DFT results

When FeBaI$_4$ (#121) is calculated with r2SCAN, the calculated band-gap energy is 0.69 eV.
When Mg$_2$B$_2$O$_5$ (#2) is calculated with HSE06, the calculated band-gap energy is 7.17 eV.
We ran HSE06 on BiTeBr (P3m1) and found that its calculated band-gap energy is 1.66 eV. When it is measured, the band gap is 0.62 eV.
We ran HSE06 on RbTaS3 (P6_3mc, #186) and found that its calculated band-gap energy is 0.96 eV.